{"formula": "monoclinic NiCoW2", "sg": "C2/m, #12", "xc": "PBEsol", "remark": "without LO-TO splitting", "ω_max(Γ) [cm^-1]": 237}
{"formula": "MgHf2Pt4Zn", "sg": "R-3m", "case": "(10-10) surface, 5.2 Å film", "xc": "HSE06", "theoretical band gap Eg [eV]": 0.0}
{"formula": "tetragonal AlRu3Ta2", "sg": "P4/mmm, #123", "case": "(101) facet, 11.8 Å film", "xc": "HSE06", "vacuum work function [eV]": 3.6}
{"formula": "orthorhombic KHS", "sg": "Pmc2_1, #26", "xc": "TASK", "theoretical band gap Eg [eV]": 5.6}
{"formula": "CaCr2HfO6", "sg": "R3", "case": "Mn substituting for Cr (site 1 of 2), 1 in 8", "xc": "PBEsol", "net spin magnetisation per cell [Bohr magnetons]": 1, "maximum site-projected spin moment [Bohr magnetons]": 3.152}
{"formula": "Pt3Pd7", "sg": "C2/m", "case": "(100) surface, 6.9 Å film", "xc": "HSE06", "remark": "doubtful", "electronic density of states near the Fermi level (within about 0.2 eV) [states/eV per atom]": 0.955}
{"formula": "tetragonal Cu2AgI4", "sg": "P-42m, #111", "case": "I_i×, 28-atom cell, from the pure elements", "xc": "HSE06", "remark": "doubtful: it includes the strain energy of another functional's geometry", "E_form [eV]": 0.7}
{"formula": "ZrPdAg", "sg": "P63/mmc", "case": "(11-20) surface, 4.7 Å film", "xc": "r2SCAN", "surface energy [J m⁻²]": 1.3}